DFT results

With r²SCAN, we obtain for Al15Ca2Mg2 (R-3m) an ε2 at 3 eV excluding the intraband (Drude) term of 10 and an ε2 at 5 eV excluding the intraband (Drude) term of 2.7.
With r²SCAN, we obtain for CrLi7N4 (P4_2/nmc) a ⟨V_Bader⟩(Li) of 3.0 Å³, a ⟨V_Bader⟩(Cr) of 8.3 Å³ and a ⟨V_Bader⟩(N) of 19.5 Å³.
Calculations on ZrTiZn6 (P-6m2) with r²SCAN (remark: metallic, and in good metals electrons carry most of the heat) yield a bulk modulus divided by modulus of rigidity of 3.15, a longitudinal sound velocity of 4.71 km/s, a transverse wave speed cT of 2.22 km/s, a vm of 2.50 km/s, a ΘD of 300 K and an amorphous limit of the lattice thermal conductivity of 0.83 W m-1 K-1.
With r²SCAN, we obtain for Pd2S4Tl2U (C2/m) an abs(m_spin) on U (SOC) of 1.21 μB.
Calculations on Br6HgNpRb2 (R-3) with r2SCAN+rVV10 shifted to the HSE06 gap yield an ordinary refractive index at 589 nm of 1.20 and a c-axis refractive index at 589 nm of 1.18.
With r²SCAN, we obtain for Mg6PdZn5 (P2/m) a PDOS(EF) of palladium 4d orbitals per eV per atom of Pd of 0.11 and a PDOS(EF) of zinc 3d orbitals per eV per atom of Zn of 0.004.
Calculations on CuO4Ru (Pnc2) with r2SCAN+U yield a distance between the nearest ruthenium and oxygen atoms of 1.84 Å and a distance between the nearest copper and oxygen atoms of 1.98 Å.
Calculations on RbCaCoCl5 (C2/c) with r2SCAN+U+rVV10 shifted to the HSE06 gap yield a long-wavelength refractive index of 1.64, a clamped-ion dielectric permittivity ε(∞) of 2.68, a real refractive index (589 nm) of 1.66, a zero-frequency electronic birefringence Δn(0) of 0.020, a 589 nm birefringence of 0.022 and an Abbe coefficient of 43.
Calculations on K3Pu(BO3)2 (C2/m) with r2SCAN+U yield an energy above the hull (EAH) of 0.0 meV atom⁻¹ and a density ρ of 4.32 g/cc.
With r2SCAN+rVV10, we obtain for Cs4US4 (I-42m) an effective density of states in the valence band at 300 K of 1.2e+21 cm^-3, a VB1–VB2 splitting in the spin channel of the VBM of 0.00 eV and an absolute energy difference between the majority- and minority-spin VBMs of 1.06 eV.
With HSE06, we obtain for I4MnPb (C2/m) a maximum magnitude of the atomic-sphere moment μ(Mn) of 4.64 μB.
With r²SCAN, we obtain for Cu4Sb (I4/m) a worst-axis ρ0λ of 11.0 ×10⁻¹⁶ Ω m².
With r²SCAN, we obtain for Bi2La2Rh3 (I2_13) a main component Vzz of the EFG tensor at La of -2.95 ×10²¹ V/m², a La-site field-gradient asymmetry parameter of 0.00, a size of the La NMR quadrupolar coupling CQ of 14.7 MHz, a highest La NQR frequency of 3.15 MHz, a main component Vzz of the EFG tensor at Rh of -11.2 ×10²¹ V/m² and a Rh-site field-gradient asymmetry parameter of 0.01.
Calculations on YNi3Ga4 (P4/mmm) with r²SCAN yield an average Bader charge of Y of 1.74 e, an average Bader charge of Ni of -0.77 e and an average Bader charge of Ga of 0.14 e.
With r2SCAN + spin-orbit coupling, we obtain for AlH6LiRb2 (P-3m1) an energy separation of the spin-split valence bands of 0.00 meV, a k-linear spin-splitting coefficient of the valence band of 0.00 eV Å, a spin splitting ΔCB of 0.00 meV and a conduction band spin splitting parameter αc of 0.00 eV Å.
Calculations on TlGd2CuS4 (Cmcm) with r²SCAN yield a VB1–VB2 splitting in the spin channel of the VBM of 0.00 eV.